DFT results

r²SCAN run on CdZn3S4 (P3m1) (remark: doubtful: it includes the strain energy of another functional's geometry) finished: ΔEf = -0.91 eV atom⁻¹
vdW-DF-C09 run on trigonal magnesium silicon nitride (MgSiN2) (P3m1, No. 156) finished: ΔEf = -1.13 eV atom⁻¹